DFT results

Calculations on trigonal HfMo₂O₈ in P-3m1 with DFT-PBEsol yield a mean electron effective mass of 0.84 electron masses.

With DFT-PBEsol, we obtain for Sn4ZnTe5 in I4 (remark: without LO-TO splitting) a highest zone-center phonon frequency of 130 cm⁻¹.